Calculated properties

formula  system  functional  remark  Arrhenius Ea of the reaction from the adsorbed state at 400 °C [eV]  log10 of the forward rate constant from the adsorbed state (s⁻¹) at 400 °C  log10 of the reverse rate constant in s⁻¹ at 400 °C  log10 of the reactive sticking coefficient at 400 °C
a-SiO2 with an OH site density of 4.1 sites/nm²  reaction O-H* + MoO2Cl2 → O-MoO2Cl* + HCl at a full inhibitor layer of dichlorodimethylsilane (bound by SiMe2Cl2 + H* → SiC2H6Cl* + HCl; 2.8 per nm²), 1.45 nm² supercell, gas pressure 10 Pa  transition-state theory on rev-vdW-DF2//r2SCAN+rVV10  not checked against measurements; one patch of a glass that a learned potential made; the slab has a lower form; with estimated vibrations  0.81  5.7  11.5  -9.0